1. 4H-SiC (No. 186), Mo-for-Si substitution, k configuration on the Si sublattice, M(q = +2) = 0 μ_B, M(q = +1) = 1 μ_B: r2SCAN meta-GGA (remark: such values missed their lab check) spectral width of the emission at T = 0 K (e⁻ capture, initial q = +2) 0.38 eV
2. tetragonal TiAl (No. 123), carbon trapped by the aluminum vacancy, C adjacent to 4 Ti and 1 Al: r2SCAN meta-GGA (remark: run without spin, though r2SCAN would give the crystal moments) lowest of the three local vibrational mode energies of C (host atoms fixed) 55 meV, C LVM energy (middle of 3 modes, fixed host) 81 meV, highest of the three localised-mode energies of carbon (frozen host) 81 meV
3. Ag interstitial in a-SiO2, E_F − E_VBM = E_g/2: DD-PBE0 on r2SCAN geometries (remark: not checked against measurements; a learned potential made the glass) most stable charge state 1 e
4. gaseous Mo(NH2NH)Cl4: ωB97M-V//ωB97X-D3(BJ) 2S + 1 of the lowest-energy spin state 2
5. amorphous carbon hydrogenated to 36 at.% H (model composition C96H54), reaction C=C + H2O → C(OH)-CH of one molecule with one C=C bond, at one 1.34 Å bond picked as typical, with the attacked C bonded to 1 H and 2 C, and the double bond's other C to 3 C at angles of 117° and 126° to the bond: PBE0-D3(BJ) on r2SCAN+rVV10 geometries (remark: not checked against measurements; the glass is a bond-switching model) reactant complex energy with respect to the isolated molecule and the empty glass 0.31 eV
6. V_O in amorphous Ga-Zn-O (Ga:Zn = 2:1 at. ratio), 168-atom supercell, sample 4: HSE06 + transition-state theory with r2SCAN prefactors (remark: a learned potential made the glass; not checked against measurements) lg(D / cm² s⁻¹) at 100 °C, Fermi level at E_C, with trapping at charge 0 -29.6, lg(D / cm² s⁻¹) at 200 °C, Fermi level at E_C, with trapping at charge 0 -23.5, lg(D / cm² s⁻¹) at 300 °C, Fermi level at E_C, with trapping at charge 0 -19.5, lg(D / cm² s⁻¹) at 400 °C, Fermi level at E_C, with trapping at charge 0 -16.6
7. non-crystalline In-Ga oxide of metal composition In:Ga = 1:5, Ga atom (neighbours O at 1.78, 1.81 and 1.87 Å; nearest metal Ga at 2.80 Å; 1.93 Å from the defect) at an O vacancy (charge +1; the missing O was bonded to 3 Ga; nearest metals Ga at 1.7 Å, Ga at 1.9 Å, Ga at 2.3 Å, In at 3.5 Å and Ga at 3.7 Å): r2SCAN meta-GGA (remark: a learned potential made the glass; this form is never the stable one in HSE06) s-orbital spin population in the atom's PAW sphere 0.032 electrons, p-projected spin density integrated over the atomic PAW sphere 0.064 electrons, d-orbital spin population in the atom's PAW sphere 0.018 electrons
8. uncovered (111) face of rhodium, Br atom (bonded to 3 Rh of the surface) of reacted HBr (split into Br (on Rh) and H (on Rh)), surface coverage 1.01 nm⁻²: PBEsol ΔSCF on r2SCAN+rVV10 geometries (remark: not checked against measurements; other products may be lower) Br 3d5/2 XPS chemical shift referenced to Br bonded to H in the free HBr molecule after addition of the adsorbate-free surface's work function -2.88 eV
9. cubic Si (No. 227), Mo on an interstitial site at the 90° Lomer dislocation, Burgers vector 1/2⟨110⟩, line along ⟨110⟩, glide plane (001), core structure: 5/7 ring, one defect per 15.4 Å of line: HSE06 on r2SCAN geometries (remark: the same calculation in r2SCAN missed its lab check; the crystal between the cell's cores is strongly sheared) defect–dislocation binding energy for q = 0, positive for attraction 0.79 eV
10. gas-phase reaction Se(vinyl)Cl → SeCl + vinyl: r2SCAN-D4//PBE0-D3(BJ) (remark: not checked against measurements) bond dissociation enthalpy at 298 K 284.8 kJ mol⁻¹
11. reaction H2O* + F* → HF* + OH* on the W(110) surface: harmonic transition-state theory on optB88-vdW//rev-vdW-DF2 (remark: the same calculation in rev-vdW-DF2 missed its lab check on barriers) log10 of the reverse rate constant in s⁻¹ at 300 °C, per site at unit coverages 11.1
12. amorphous Al2O3 with 7.2 OH per nm², reaction O-H* + MoO2Cl2 → O-MoO2Cl* + HCl at a full inhibitor layer of 1-octanethiol (bound by OctSH + OH* → C8H17S* + H2O; 4.5 per nm²), less one molecule per cell,, 1.11 nm² cell: optB88-vdW//r2SCAN+rVV10 (remark: not checked against measurements; one patch of a glass that a learned potential made; the slab has a lower form) transition-state energy referenced to the reactants at infinite separation -0.11 eV, activation barrier from the adsorbed state 0.70 eV, overall reaction energy, separated reactants to separated products 0.19 eV